DFT results

orthorhombic Pt3S2Br2 (#71) by hybrid DFT (HSE06) -> calculated E_gap 1.6 eV
Na2CuAu3 (R-3m) by DFT (r2SCAN) -> net magnetization 0.0 μB per atom
tetragonal Li2OsF5 (#97) by DD-r²SCANH with spin-orbit coupling -> difference between the lowest direct and fundamental band gaps (E_dir − Eg) in DD-r2SCANH 0.00 eV
orthorhombic Cs2AgCuO4 (#38) by hybrid DFT (HSE06) -> calculated Eg (direct) 3.15 eV